Task: estimate the r2SCAN molecular dynamics result for the recoil ejection of Cl from the surface of (100)-oriented molybdenum with 20.2 × 10¹⁴ chlorine atoms/cm² added to its bare surface (5.484 eV Cl recoil perpendicular to and away from the surface, site 2.27 Å below the outermost atom, 1 Cl–Mo surface bond, cell area 0.79 nm², 0 K, one run).
Answer: rise of the Cl (at 9.64 fs) 0.52 Å, rise of the Cl (at 20.11 fs) 1.05 Å, rise of the Cl (at 30.98 fs) 1.57 Å, rise of the Cl (at 42.61 fs) 2.08 Å, rise of the Cl (at 53.04 fs) 2.52 Å and rise of the Cl (at 66.41 fs) 3.05 Å